## lithium indium oxide (P4/mmm), input structure in space group P4/mmm
MACE-MPA-0 (machine-learned potential) results
E_form: -1.4 eV atom⁻¹

## Pb4S2SeTe (Cmmm)
GGA-PBEsol results
E_form: -0.5 eV atom⁻¹

## SiGeAs2O (P2_1)
SevenNet-l3i5 (machine-learned potential) results
remark: doubtful: it relaxed to a cell whose proportions differ from the given one's by over 8%
E_form: -0.5 eV atom⁻¹

## Al4GaN5 (R3m)
PET-MAD-S 1.6+D3(BJ) (machine-learned potential) results
E_form: -1.5 eV atom⁻¹

## lead germanide (PbGe2) (P3m1)
PET-OMAD-S (machine-learned potential) results
E_form: 0.2 eV atom⁻¹

## Al8P7As (R3)
r2SCAN+D3(BJ) results
remark: doubtful: it includes the strain energy of another functional's geometry
E_form: -0.5 eV atom⁻¹

## titanium orthosilicate (F-43m)
GGA-PBEsol results
E_form: -2.9 eV atom⁻¹

## Cs2SnBr3I3 (R3m)
GGA-PBEsol results
E_form: -1.3 eV atom⁻¹

## Sm3Co3Ga (Cmcm)
GGA-PBE results
E_form: -0.3 eV atom⁻¹

## AlB3N4 (P-6m2)
r2SCAN+rVV10 results
remark: doubtful: it includes the strain energy of another functional's geometry
E_form: -0.8 eV atom⁻¹

## CdSnSSe (R3m)
PET-OMAD-S (machine-learned potential) results
E_form: -0.5 eV atom⁻¹

## indium gallium aluminum sulfide (In2GaAlS6) (P-6m2)
PW91 results
E_form: -0.6 eV atom⁻¹

## titanium platinum sulfide (TiPtS4) (P2/m)
GGA-PBE results
remark: doubtful: it includes the strain energy of another functional's geometry
E_form: -0.8 eV atom⁻¹

## scandium aluminum nitride (ScAlN2) (P-6m2)
GGA-PBE results
E_form: -1.4 eV atom⁻¹

## Al3B5N8 (P3m1)
PET-OMat-S (machine-learned potential) results
remark: doubtful: it includes the strain energy of another functional's geometry
E_form: -0.6 eV atom⁻¹

## HgZn4S3Se2 (Cm)
TPSS results
remark: doubtful: it includes the strain energy of another functional's geometry
E_form: -0.6 eV atom⁻¹

## iron aluminum germanide (Fe3AlGe) (Pm-3m)
PET-OMat-S (machine-learned potential) results
E_form: 0.8 eV atom⁻¹

## Si2CGe (P3m1)
GGA-PBEsol results
E_form: 0.3 eV atom⁻¹

## tin carbide (Sn2C) (P-3m1)
GGA-PBE results
E_form: 0.9 eV atom⁻¹

## gold nickel fluoride (Au2NiF5) (Cmcm)
PBE+U results
E_form: -1.4 eV atom⁻¹

## barium strontium tantalum oxide (BaSr2Ta3O9) (P4/mmm)
GGA-PBE results
E_form: -2.9 eV atom⁻¹

## In5P4As (I-4)
PET-OMAD-S+D3(BJ) (machine-learned potential) results
E_form: -0.1 eV atom⁻¹

## AlTlPAs (Cc)
GGA-PBEsol results
E_form: -0.2 eV atom⁻¹

## zirconium selenide (ZrSe) (P6_3/mmc)
MACE-MPA-0 (machine-learned potential) results
E_form: -1.3 eV atom⁻¹